First-principles data

amorphous SiO2 (low density), reaction Si-O + HCl → Si-Cl + H-O of one molecule with one Si-O bond, for one representative 1.63 Å Si–O bond, attacked Si coordinated by 4 O, leaving O by 2 Si, Si–O–Si angle 127° | rev-vdW-DF2 on r2SCAN+rVV10 geometries (remark: barely checked against measurements; the glass is a bond-switching model; probably about 0.2 eV too low, to judge by coupled cluster on molecules) | ETS (vs. free gas + empty glass): 1.66 eV | energy barrier relative to the most stable pre-reaction complex at the bond: 2.04 eV
BPSG (Si28B6P4O75 model, Si:B:P = 14:3:2), reaction Si-O + HBr → Si-Br + H-O of one molecule with one Si-O bond, for one representative 1.62 Å Si–O bond, attacked Si coordinated by 4 O, leaving O by 2 Si, Si–O–Si angle 142° | r2SCAN+rVV10 (remark: barely checked against measurements; the glass is a bond-switching model; probably about 0.2 eV too low, to judge by coupled cluster on molecules; the attacked bond doesn't fully break) | ETS (vs. free gas + empty glass): 1.62 eV | energy barrier relative to the most stable pre-reaction complex at the bond: 2.16 eV
non-crystalline Hf2Si2O5N2, reaction Hf-O + H2 → Hf-H + H-O of one molecule with one Hf-O bond, avg. over 3 typical bond sites | r2SCAN+rVV10 (remark: barely checked against measurements; a learned potential made the glass; probably about 0.2 eV too low, to judge by coupled cluster on molecules; the search is unsure in glasses with a metal; at some sites the attacked bond doesn't fully break) | ETS (vs. free gas + empty glass): 2.03 eV
non-crystalline GeSe2, reaction Ge-Se + HCl → Ge-Cl + H-Se of one molecule with one Ge-Se bond, lowest located in a site search for this bond type | r2SCAN+rVV10 (remark: barely checked against measurements; a learned potential made the glass; probably about 0.2 eV too low, to judge by coupled cluster on molecules) | ETS (vs. free gas + empty glass): 0.25 eV
amorphous SiBCN containing 8 atomic percent hydrogen (modeled as Si28B24N54C8H10), reaction B-N + HBr → B-Br + H-N of one molecule with one B-N bond, one typical site, d(B–N) = 1.43 Å, attacked B bound to 2 N + 1 C, leaving N to 2 B + 1 Si, ∠(attacked–leaving–neighbor) = 107°, 120° | PBE0-D3(BJ) on r2SCAN+rVV10 geometries (remark: barely checked against measurements; the glass is a bond-switching model; this glass's gap and easiest reactions may be those of defects; probably about 0.2 eV too low, to judge by coupled cluster on molecules; the highest of 2 saddles; the attacked bond doesn't fully break) | ETS (vs. free gas + empty glass): 1.99 eV | energy barrier relative to the most stable pre-reaction complex at the bond: 2.77 eV
amorphous SiC:H with a hydrogen content of 42 at.% (simulation cell Si40C44H60), reaction Si-CH3 + HBr → Si-Br + CH4 of one molecule with one Si-CH3 bond, lowest located in a site search for this bond type | r2SCAN on r2SCAN+rVV10 geometries (remark: barely checked against measurements; the glass is a bond-switching model; probably about 0.2 eV too low, to judge by coupled cluster on molecules; a higher saddle may lie on the way) | ETS (vs. free gas + empty glass): 1.09 eV
non-crystalline GeSe, reaction Ge-Ge + HCl → Ge-Cl + H-Ge of one molecule with one Ge-Ge bond, one 2.58 Å target bond screened for a low TS, attacked Ge coordinated by 3 Se and 1 Ge, leaving Ge coordinated by 1 Se and 2 Ge at 93° and 97° to the bond | PBE0-D3(BJ) on r2SCAN+rVV10 geometries (remark: barely checked against measurements; a learned potential made the glass; probably about 0.2 eV too low, to judge by coupled cluster on molecules; the attacked bond doesn't fully break) | ETS (vs. free gas + empty glass): 0.93 eV | energy barrier relative to the most stable pre-reaction complex at the bond: 0.64 eV
non-crystalline MgAl2O4, reaction Al-O + HF → Al-F + H-O of one molecule with one Al-O bond, for one 1.84 Å Al–O bond chosen for a low-energy transition state, attacked Al bonded to 5 O, leaving O bonded to 2 Al and 1 Mg at 94° and 141° to that bond | r2SCAN on r2SCAN+rVV10 geometries (remark: barely checked against measurements; a learned potential made the glass; probably about 0.2 eV too low, to judge by coupled cluster on molecules; the search is unsure in glasses with a metal; the attacked bond doesn't fully break) | ETS (vs. free gas + empty glass): -0.11 eV | energy barrier relative to the most stable pre-reaction complex at the bond: 0.26 eV
non-crystalline HfSiO4, reaction Hf-O + H2S → Hf-SH + H-O of one molecule with one Hf-O bond, attack at the Hf of one HfO6 unit, 2.02 Å bond taken as typical, leaving O shared by 3 Hf at 113° and 147° to this bond | PBE0-D3(BJ) on r2SCAN+rVV10 geometries (remark: barely checked against measurements; a learned potential made the glass; other bonds change too; probably about 0.2 eV too low, to judge by coupled cluster on molecules; the search is unsure in glasses with a metal; the attacked bond doesn't fully break; includes a lasting rearrangement of the glass) | ETS (vs. free gas + empty glass): 1.35 eV
non-crystalline Zn2SiO4, reaction Zn-O + H2 → Zn-H + H-O of one molecule with one Zn-O bond, for one 1.87 Å Zn–O linkage taken as typical, its attacked Zn having 4 bonds to O and its outgoing O having 1 to Si and 2 to Zn, at 111° and 127° to the linkage | rev-vdW-DF2 on r2SCAN+rVV10 geometries (remark: barely checked against measurements; a learned potential made the glass; probably about 0.2 eV too low, to judge by coupled cluster on molecules; the search is unsure in glasses with a metal; reducing the cations instead may be far more favourable) | ETS (vs. free gas + empty glass): 1.69 eV | energy barrier relative to the most stable pre-reaction complex at the bond: 1.69 eV
β-phase Si3N4(0001) with surface group densities of 6.0 nm⁻² (NH2) and 6.0 nm⁻² (NH), reaction N-SiH2(NEt2)* + NH2 → N-SiH(NH2)(NEt2)* + H (ligand's substitution by a radical; following N-H* + SiH2(NEt2)2 → N-SiH2(NEt2)* + HNEt2; the grafted Si is bonded to one NH of the surface), 1.50 nm² simulation cell | HSE06-D3(BJ)//r2SCAN+rVV10 (remark: not checked against measurements; a barrierless path may exist; a higher saddle may lie on the way; a lower path may exist) | TS energy vs. separated reactants: 0.04 eV | Ea,rev (from adsorbed products): 0.90 eV
non-crystalline Ta3N5, reaction Ta-N + NH3 → Ta-NH2 + H-N of one molecule with one Ta-N bond, one site selected for a low-lying transition state and product, d(Ta–N) = 2.2 Å, ∠Ta–N–Ta = 94° and 172° involving this bond, attacked Ta with 6 N neighbors, leaving N with 3 Ta | rev-vdW-DF2 on r2SCAN+rVV10 geometries (remark: barely checked against measurements; a learned potential made the glass; other bonds change too; probably about 0.2 eV too low, to judge by coupled cluster on molecules; the search is unsure in glasses with a metal; the attacked bond doesn't fully break) | ETS (vs. free gas + empty glass): 0.77 eV
amorphous As2Se3, reaction Se-Se + H2 → Se-H + H-Se of one molecule with one Se-Se bond, at one 2.37 Å bond picked as typical, with the attacked Se bonded to 1 Se and 1 As, and the leaving Se to 1 Se and 1 As at an angle of 101° to the bond | PBE0-D3(BJ) on r2SCAN+rVV10 geometries (remark: barely checked against measurements; a learned potential made the glass; other bonds change too; probably about 0.2 eV too low, to judge by coupled cluster on molecules) | ETS (vs. free gas + empty glass): 2.06 eV | energy barrier relative to the most stable pre-reaction complex at the bond: 2.06 eV
amorphous SiO2 with one OH group to six Si (modelled as Si36O75H6), reaction Si-OH + H2S → Si-SH + H2O of one molecule with one Si-OH bond, at one 1.61 Å bond picked for a low transition state, with the attacked Si bonded to 4 O, and the leaving O to 1 H and 1 Si at an angle of 119° to the bond | PBE0-D3(BJ) on r2SCAN+rVV10 geometries (remark: barely checked against measurements; the glass is a bond-switching model; probably about 0.2 eV too low, to judge by coupled cluster on molecules; the highest of 2 saddles) | ETS (vs. free gas + empty glass): 1.23 eV | energy barrier relative to the most stable pre-reaction complex at the bond: 1.71 eV
hydroxylated hexagonal La2O3(0001), with 10.0 OH per nm², reaction O-H* + WF6 → O-WF5* + HF (first ligand exchange), 1.20 nm² cell | HSE06-D3(BJ)//r2SCAN+rVV10 (remark: r2SCAN+rVV10 missed its lab check on barriers; a higher saddle may lie on the way; other bonds change too) | TS energy vs. separated reactants: -2.31 eV | Ea,rev (from adsorbed products): 0.89 eV